PBEsol on rescaled r²SCAN geometries gives (111) cleavage through a layer of interstitial F in Cu [Fm-3m, #225] (4.52 F atoms/nm² (1 per 4 primitive surface cells), charge-neutral supercell, cleaved between atomic layers 2.06 Å apart) (remark: not checked against measurements) a change in rigid work of separation per F atom relative to the pure crystal of -2.81 eV, a rigid-block cohesive strength estimated at the separation of maximum traction in r2SCAN of 9.24 GPa and a relative change in peak traction compared with the pure crystal, estimated at the r2SCAN peak opening of -61.0 %.